(101) Al8 Rh1 surface (I4/mmm), t_film = 10.7 Å by r2SCAN+SOC => density of states within about 0.2 eV of the Fermi level 0.387 states/eV per atom
Ir1 Pt1 Rh2 (R-3m) by HSE06 => density of states within about 0.2 eV of the Fermi level 0.815 states/eV per atom, mean Fermi velocity 6.419 10⁵ m/s
AgCuAl4 (P3m1), (11-20) surface, 8.5 Å film by MVS (remark: doubtful) => density of states within about 0.2 eV of the Fermi level 0.272 states/eV per atom
(101) Ga3 Hf4 V1 surface (I4/mcm), t_film = 11.6 Å by HSEsol => density of states within about 0.2 eV of the Fermi level 0.674 states/eV per atom
Cu1 Ta2 W1, (110)-cut slab, thickness ≈ 9 Å by MS-B86bl => density of states within about 0.2 eV of the Fermi level 0.803 states/eV per atom
Pt3Ni (I4/mmm) by PBEsol => density of states within about 0.2 eV of the Fermi level 1.758 states/eV per atom, mean Fermi velocity 2.789 10⁵ m/s, spin polarisation near the Fermi level -22.19 %, largest spin moment on one atom 0.550 μB
BaRh2Zn (R-3m), (11-20) surface, 6.6 Å film by r2SCAN => density of states within about 0.2 eV of the Fermi level 0.854 states/eV per atom
Sc2ZnAl3 (P63/mmc), (10-10) surface, 13.8 Å film by HISS => density of states within about 0.2 eV of the Fermi level 0.543 states/eV per atom
Ga1 Mn1 V1 (I4mm) by PBEsol => density of states within about 0.2 eV of the Fermi level 1.046 states/eV per atom, mean Fermi velocity 2.089 10⁵ m/s, shear modulus (Hill average) 93.41 GPa, Young's modulus (Hill average) 242.5 GPa, elastic constant C11 317.4 GPa, elastic constant C12 154.9 GPa
Sr2Rh, (111) film, about 8 Å thick, with Ca for the outermost Sr by WC => density of states within about 0.2 eV of the Fermi level 0.998 states/eV per atom
Hf1 S1 Se3 Ti1 (C2/m), two-dimensional crystal, 2 ML by rVV10 => density of states within about 0.2 eV of the Fermi level 0.140 states/eV per atom
Y3AuAl3Si2 (P-62m), (10-10) surface, 17.9 Å film by HSE06 => density of states within about 0.2 eV of the Fermi level 0.329 states/eV per atom